- an N dangling bond (backed by two Si and one Ga) near the interface of Si3N4 on the polar faces of Al0.25Ga0.75N, 1.1 Å into the amorphous Si3N4 from interface 1, the metal face, (0001), of Al0.25Ga0.75N against Si3N4, total charge 0, reaction: N• + H2 → N-H + H: r2SCAN + transition-state theory with a kT/h prefactor (remark: one path at one site in one model; the released atom ends up bonded, not free; more than one step, with one saddle converged; not checked against measurements) log10 of the ZPE-corrected forward rate constant in s⁻¹ at 125 °C 10.9, log10 of the ZPE-corrected forward rate constant in s⁻¹ at 400 °C 11.9, log10(k_rev/s⁻¹) with zero-point energy correction at 125 °C -10.6, log10(k_rev/s⁻¹) with zero-point energy correction at 400 °C -0.8
- oxygen vacancy near the a-Al2O3/a-In3GaZn2O8 interface, 2.4 Å into the amorphous In3GaZn2O8 from interface 2, total charge 0, reaction: the O vacancy + H2 → 2 H on its cations: HISS + transition-state theory with a kT/h prefactor (remark: one path at one site in one model; not checked against measurements) log10 of the ZPE-corrected forward rate constant in s⁻¹ at 125 °C -6.6, log10 of the ZPE-corrected forward rate constant in s⁻¹ at 400 °C 1.6, log10(k_rev/s⁻¹) with zero-point energy correction at 125 °C -4.6, log10(k_rev/s⁻¹) with zero-point energy correction at 400 °C 2.8